## NiAs-type PdTe, under +3.38% shear between [1-100] and [0001]
HSE03 results
N(E) within ~0.2 eV of EF: 0.386 states/eV per atom
average band velocity magnitude at EF: 6.666 10⁵ m/s

## monoclinic Ca2MoO5 in C2
r²SCAN results
E_form: -2.84 eV atom⁻¹